DFT results

At the DFT-PBEsol level, an adsorbed Ag monomer at a type-B step (triangular microfacet) on Cu(111) shows an energy at the step's foot relative to the terrace of -0.569 eV.

According to DFT-PBEsol, a lone iridium adatom at a B step on Ir(111) whose edge has titanium in every second site (remark: the adatom is metastable, as it's lower once it enters or rearranges the surface; the added element's arrangement is assumed) has an energy at the step's foot relative to the terrace of -1.187 eV.

At the DFT-PBEsol level, a single Ir adatom at an A step (with a square microfacet) of Ru(0001) shows an energy at the step's foot relative to the terrace of -1.350 eV.

At the r2SCAN+rVV10 level, a single Ru adatom at a B step (with a triangular microfacet) of fcc Co(111) shows an energy at the step's foot relative to the terrace of -0.765 eV.

According to DFT-PBEsol, a single Ti atom adsorbed at a close-packed step of Mo(110) has an energy at the step's foot relative to the terrace of -0.868 eV.